Simulation summary

## KScTl₂I₆ (potassium scandium thallium iodide) (space group R3, no. 146), neutral interstitial copper, 30-atom host supercell
DFT (PBEsol) results
cell spin magnetic moment: 1 μ_B
largest local spin magnetic moment μ_spin: 0.256 μ_B